First-principles data

With B3LYP-D4/C-PCM with no outer waters, we obtain for [Ti(HPO$_4$)(OH)$_3$(H$_2$O)$_2$]- (solvent: water) (distorted octahedral, singlet, ligand bound by 1 phosphoryl O, protonated at phosphoryl O; ligand, in any protonation state: phosphate) a bond length from Ti to the ligand's phosphoryl O of 1.959 Å, a shortest bond length from Ti to hydroxide of 1.848 Å, a longest bond length from Ti to hydroxide of 1.862 Å, a shortest bond length from Ti to water of 2.229 Å and a longest bond length from Ti to water of 2.261 Å.